First-principles data

the aqueous cleavage of the Si-Sb bond of SiF3-SbH2 (a cluster model of antimony-doped silicon) by HF2⁻, 3 further explicit waters, etchant at 1 mol/L, associative path
functional: PBE0-D3(BJ)/SMD//B3LYP-D4
remark: this method missed its lab check; the change with temperature is unreliable
log₁₀(k_TST/s⁻¹) per bond (80 °C, [etchant] = 1 M): 6.4

reaction CH3OH* → CH3* + OH* on Ir(211) precovered with 1.6 (MeCp) per nm², 1.82 nm² cell
functional: optB88-vdW//rev-vdW-DF2
remark: the same calculation in rev-vdW-DF2 missed its lab check on clean surfaces' barriers; a lower path, on which other bonds change too, may exist
activation barrier relative to the adsorbed reactant: 1.47 eV
reverse Ea relative to isolated adsorbed products: 2.54 eV
apparent activation barrier, referenced to the gas-phase reactant: 0.65 eV

reaction Sn(OH)3-OSn(OH)3 + HO2⁻ (aq, Sn-O cleavage, anion O-O bond kept, SnO2 cluster model), 3 further explicit waters, etchant at 1 mol/L, a path on which the metal first binds the new group
functional: ωB97M-V/C-PCM//B3LYP-D4
remark: this method missed its lab check; no saddle was found, so a constrained structure stands in for it; includes the metal's uptake of water; the metal may hold too few waters; forms with a further bridge, which can be much lower, were left out
ΔG‡ for Sn-O bond cleavage via TS3 measured from the separated reactants at 25 °C: -124.2 kJ/mol

polar orthorhombic (Pca21) HfO2 with Y on 12.5% of the cation sites and W on 6.25% of the cation sites, stress-free, one quasi-random Hf26Y4W2O64 cell
functional: DFT (r2SCAN)
remark: not checked against measurements
a lattice parameter: 5.291 angstrom
unit-cell dimension along the b axis: 5.065 angstrom
c lattice parameter: 5.091 angstrom

amorphous Ga2O3, O atom (bonded to 3 Ga; 2.93 Å from the defect) at an O vacancy (charge 0; the missing O was bonded to 3 Ga; nearest metals Ga at 1.4 Å, Ga at 1.6 Å, Ga at 2.3 Å, Ga at 3.1 Å and Ga at 3.6 Å)
functional: LAK on r2SCAN geometries
remark: such values missed their lab check; a learned potential made the glass
NQCC C_Q for ¹⁷O: 6.06 MHz

cubic Y2O3 (space group Ia-3), Zn on Y's site, charge 0, spin 1/2, on the Y site with 6 O at a mean 2.28 Å, about C1 symmetry, nucleus: Y with 6 O at 2.25 to 2.29 Å, 2.26 Å from the atom with the most spin
functional: PBEsol on HSE06 geometries
remark: a lower, rearranged state exists; the isotropic part lacks core polarization
isotropic part of the ⁸⁹Y hyperfine tensor: 7.02 MHz
A_dip(⁸⁹Y) (A∥ = A_iso + 2A_dip): -0.21 MHz

N on O's site with added H near the interface of amorphous SiO2 on amorphous InGaZnO4, 1.3 Å into the amorphous InGaZnO4 from interface 1
functional: DFT (r2SCAN)
remark: one site in one model; not checked against measurements
detachment energy of hydrogen as a free atom, with the charge state staying at 0: 4.63 eV
binding energy Eb referenced to an isolated H atom, positive for a bound state, for the Fermi level at the conduction band minimum of amorphous InGaZnO4: 4.44 eV

MgZn7Se8 (space group F-43m), Pd on Mg's site, an ordered alloy, with the pure elements as reservoirs
functional: r2SCAN with HSE06 band edges
remark: not checked against measurements
midgap formation energy: 3.69 eV
favoured charge state with the Fermi energy at the middle of the band gap: 0.00 e

gas-phase dissociation Ti(OMe)4(OMe2)⁺ → Ti(OMe)3(OMe2)⁺ + OCH3
functional: ωB97M-V//ωB97X-D3(BJ)
remark: not checked against measurements
fragmentation energy at 0 K: 0.69 eV

reaction Ru(cymene)(chd)* → Ru(cyclo[CH2CHCHCHCHCH])(cymene)* + H* on Ru(10-15) precovered with 5.9 O per nm², 1.69 nm² cell, chd: 1,3-cyclohexadiene, cymene: p-cymene
functional: harmonic transition-state theory on optB88-vdW//rev-vdW-DF2
remark: the same calculation in rev-vdW-DF2 missed its lab check on clean surfaces' barriers; the barrier may be far too high, as the path may not begin at the reactant's lowest pose; the layer rearranges into a higher form than its reference, and a lower one may exist; the search may have missed a lower arrangement of the layer; may be too fast, as any rise to the separated fragments isn't counted
log10 of the reactive sticking coefficient at 300 °C, neglecting site blocking by the layer: 0.0

periclase (magnesium oxide), point defect Zr_Mg, charge +1, spin 1/2, about D4h symmetry
functional: hybrid DFT (HSE06)
total net spin on magnesium atoms: 0.05 electrons
total net spin on oxygen atoms: 0.26 electrons
total net spin on zirconium atoms: 0.69 electrons

m-hafnium oxide, nearest-neighbor Ca_Hf–Li_i pair, charge 0, spin 1/2, about C1 symmetry, nucleus: O with 2 Hf at 2.07 to 2.12 Å, 1 O at 2.29 Å and 1 Ca at 2.36 Å, with the most spin
functional: r2SCAN on HSE06 geometries
remark: this charge is never the stable one; in a test radical the isotropic part was over 25% off the all-electron value
¹⁷O Fermi contact term: -85.4 MHz
¹⁷O anisotropic HFCC A_aniso (A∥ = A_iso + 2A_aniso): -83.1 MHz

non-crystalline In–Ga–Zn oxide with [In]:[Ga]:[Zn] = 3:2:1, O atom (bonded to 1 Ga and 2 Zn at 1.80 to 1.95 Å), defect-free, quenched sample 6
functional: LAK on r2SCAN geometries
remark: such values missed their lab check; a learned potential made the glass; the sign means little, as η is near 1
NQCC C_Q for ¹⁷O: -3.94 MHz

gaseous W(C6H6)(CO)3, name: (benzene)tricarbonyltungsten
functional: binary-encounter-Bethe (BEB) theory on G0W0 levels//ωB97X-D3(BJ)
remark: not checked against measurements
total ionisation cross section σ_ion for 8 eV electrons: 0.500 Å²
total ionisation cross section σ_ion for 10 eV electrons: 1.95 Å²
total ionisation cross section σ_ion for 12 eV electrons: 3.37 Å²
total ionisation cross section σ_ion for 15 eV electrons: 5.99 Å²
total ionisation cross section σ_ion for 20 eV electrons: 12.0 Å²
total ionisation cross section σ_ion for 30 eV electrons: 20.8 Å²

ZrCl4 adsorbed on bare tetragonal SrTiO3(001), SrO-ended, coverage 0.83 per nm², intact
functional: ωB97M-V//r2SCAN+rVV10
remark: not checked against measurements; the real surface's reconstruction is left out; a bond of the surface opens
adsorption energy (negative if bound): -4.80 eV

amorphous InGaZnO4 cooled from the melt at 3 K/ps, O atom (bonded to 2 In and 2 Zn; 3.24 Å from the defect) at interstitial H (charge -1; as a hydroxyl; nearest metals Ga at 2.3 Å, Zn at 2.4 Å, Zn at 2.5 Å, Zn at 2.6 Å and In at 2.6 Å)
functional: DFT (r2SCAN)
remark: not checked against measurements; a learned potential made the glass; it may ionize in a larger cell; metals trap two of the electrons, and in HSE06 such forms are almost never as stable as charge +1; without the cell's charged background, about 0.2 eV higher per unit of positive charge; with the core hole its sign may differ
initial-state ΔBE(O 1s) vs. the O mean in the defect-free film: -0.16 eV
O 1s binding energy shift without final-state effects, relative to the same atom in the absence of the defect: 0.08 eV